Simulation summary

With r2SCAN, we obtain for a vacancy of O next to interstitial H in InGaZnO4 (space group P2/m) (Ga and Zn ordered in rows, charge +1, Cs symmetry, local vibrational mode: the 2nd highest of 3) a KE(defect H)/KE(mode) of 0.97.